crystal; system; functional; remark; ¹⁷O C_Q [MHz]
amorphous InGaZnO4; "O atom (bonded to 1 In and 2 Ga; 2.50 Å from the defect) at an O vacancy holding two H (charge +2; as one H on metal and a hydroxyl; the missing O was bonded to 3 In and 1 Ga; nearest metals In at 2.1 Å, In at 2.2 Å, Ga at 2.3 Å, In at 2.4 Å and Ga at 3.4 Å)"; LAK on r2SCAN geometries; "such values missed their lab check; a learned potential made the glass"; 6.03